First-principles data

PET-OMAD-S (machine-learned potential) run on La4N2S3 (space group C2/c) finished: E_f = -1.8 eV per atom
LDA run on Rb2Cu2TeSe (space group Amm2) finished: E_f = -0.6 eV per atom
HSE06 run on MnRh2 (space group C2/m) (remark: not the ground state) finished: E_f = -0.3 eV per atom
PET-OMAD-S (machine-learned potential) run on BaSr2S3 (space group Immm) finished: E_f = -2.0 eV per atom